{"formula": "elemental silicon (Si)", "case": "tellurium-gold pair (TeSi–AuSi), charge 0, spin 1/2, about Cs symmetry, nucleus: Si with 3 Si at 2.32 to 2.36 Å and 1 Au at 2.37 Å, 2.37 Å from the atom with the most spin, mean of 2 alike", "xc": "HSE06", "remark": "the isotropic part lacks core polarization", "²⁹Si isotropic hyperfine coupling constant [MHz]": -99.9, "anisotropic ²⁹Si hyperfine constant b (A∥ = a + 2b) [MHz]": -22.2}
{"formula": "aqueous etching of the Si-Si bond of an edge Si(OH)2-Si on a ten-atom silicon cage capped with H (a cluster model of a (100) silicon face) by neutral HF with H3O⁺", "case": "3 additional explicit water molecules, 1 M preassociated etchant, associative pathway", "xc": "r2SCAN-D4/SMD//B3LYP-D4", "remark": "this method missed its lab check; the change with temperature is unreliable; a lower path may exist", "log10 of the Eyring rate constant per bond (s⁻¹) at 80 °C and 1 M preassociated etchant": -1.1}
{"formula": "monoclinic HfO2", "sg": "P21/c", "case": "C on O's site next to a vacancy of O, on the O site with 4 Hf neighbours at a mean 2.20 Å and the O site with 3 Hf neighbours at a mean 2.08 Å, net spin 1 μB at charge +1 and 0 μB at charge 0", "xc": "DD-r2SCAN", "remark": "one charge is never the lowest (negative U)", "total mass-weighted distortion ΔQ (+1/0) [amu^½ Å]": 3.04, "maximum atomic displacement between charge states +1 and 0 [Å]": 0.11}
{"formula": "beta-trisilicon tetranitride", "case": "vacancy-carbon pair (VN–CSi), N site with 3 Si ligands, mean bond length 1.74 Å, net spin moment 1 μB when the charge is -2 and 0 μB when it is -3, metastable geometry at charge -3", "xc": "DD-r2SCAN", "remark": "the same atoms are lower as another defect; such values missed their lab check", "E_opt (vertical), electron photoionization to the conduction band from charge -3 [eV]": 1.42, "vertical transition energy for radiative hole capture, initial charge state -3 [eV]": 5.53}
{"formula": "alpha-aluminium oxide", "sg": "No. 167", "case": "zirconium-calcium pair (ZrAl–CaAl), charge -1, spin 1/2, about C3 symmetry, nucleus: Al with 6 O at 1.84 to 2.01 Å, 3.53 Å from the atom with the most spin, mean of 3 alike", "xc": "PBEsol on HSE06 geometries", "²⁷Al CQ [MHz]": -4.61, "Voronoi spin population of the atom [electrons]": 0.001}
{"formula": "breakdown of C2H5 already adsorbed on rhodium (100) into CH3* and CH2*", "xc": "RPBE//rev-vdW-DF2", "forward barrier Ea,fwd, referenced to the adsorbed reactant [eV]": 1.08}
{"formula": "gallium(III) nitride (GaN)", "case": "scandium-lithium pair (ScGa–LiGa), charge -2, Cs symmetry, local vibrational mode: the 7th highest of 9, in a phonon gap", "xc": "r2SCAN", "remark": "its lab check passed, but had no case like this", "change in harmonic vibrational wavenumber on substituting ⁶Li for ⁷Li in the defect [1/cm]": 6.9}
{"formula": "α-cristobalite SiO2(101) with 4.9 single silanols per nm²", "case": "reaction O-Si(OEt)3* + H2O2 → O-Si(OEt)2(OOH)* + EtOH (co-reactant's ligand exchange; following O-H* + Si(OEt)4 → O-Si(OEt)3* + EtOH; the grafted Si is bonded to one O of the surface), 1.63 nm² cell", "xc": "rev-vdW-DF2//r2SCAN+rVV10", "remark": "r2SCAN+rVV10 missed its lab check on barriers; a lower path may exist", "forward barrier from the adsorbed state [eV]": 1.08, "TS energy relative to isolated reactants [eV]": 0.44, "transition-state energy relative to the adsorbed products [eV]": 0.81, "overall barrier for reaction and desorption, taken as the largest uphill energy difference from any earlier to any later state [eV]": 1.11}
{"formula": "(100) slab in vacuum with 8 cation layers cleaved from bulk rock-salt AlN (space group Fm-3m)", "case": "(2×2) surface cell of 32 Å², 2 H2O adsorbed per side", "xc": "r2SCAN+rVV10", "remark": "not checked against measurements; it may have no barrier to the lower form; only metastable", "bulk-referenced out-of-plane strain between cation planes 1 and 2 (labeled from the surface, two-face average) [%]": 18.9, "bulk-referenced out-of-plane strain between cation planes 2 and 3 (labeled from the surface, two-face average) [%]": 0.3, "bulk-referenced out-of-plane strain between cation planes 3 and 4 (labeled from the surface, two-face average) [%]": -0.1, "bulk-referenced out-of-plane strain between cation planes 4 and 5 (labeled from the surface, two-face average) [%]": 0.0}
{"formula": "bare β-Ga2O3(010)", "case": "intact adsorbed MeOH, coverage 0.73 per nm²", "xc": "r2SCAN on r2SCAN+rVV10 geometries", "remark": "the surface is metastable, as it has a lower form", "ΔE_vac (adsorbate-covered minus adsorbate-free surface) [eV]": -0.56}
{"formula": "single Ti adatom at a close-packed step of fcc Co(100)", "xc": "r2SCAN+rVV10", "remark": "this method missed its lab check on barriers", "terrace migration energy for hopping, upper terrace [eV]": 0.278, "step-edge diffusion barrier (hopping along the step's foot) [eV]": 0.118, "barrier for adatom descent by rolling over the step edge, from the upper-edge site [eV]": 0.721, "ES barrier for descent by hopping, E_saddle(step) − E_saddle(terrace) [eV]": 0.483}
{"formula": "gas-phase reaction NbCl5(NH3) → NbCl5 + NH3", "xc": "a collision-limit estimate on CCSD(T)//PBE0-D3(BJ)", "remark": "not checked against measurements", "log10 of the upper limit to the high-pressure-limit rate constant (s⁻¹) at 200 °C": 5.1, "log10 of the upper limit to the high-pressure-limit rate constant (s⁻¹) at 300 °C": 7.1, "log10 of the upper limit to the high-pressure-limit rate constant (s⁻¹) at 400 °C": 8.6}